First-principles data

- H5NCl2 (Imm2): LDA (remark: doubtful) direction-averaged hole mass m_h (harmonic mean) 3.675 m_e
- SrPtPb (P213, #198), biaxially strained by +1.5% in the (001) plane: r2SCAN calculated density 8.894 g/cm3, average nearest-neighbour interatomic distance 2.854 angstrom, smallest first-neighbour distance of platinum 2.698 angstrom, d_max from Pt to its first coordination shell 2.702 angstrom, strain perpendicular to the (001) plane -1.599 %
- triiron boride (Pnma, #62), biaxially strained by -1% in the (010) plane: PET-OMat-S (machine-learned potential) ΔE vs. the undeformed cell 1.882 meV per atom, average in-plane stress (tensile positive) -3.109 GPa
- K2Tl3 (I4/mmm, #139): PBEsol formation energy -0.1 eV atom⁻¹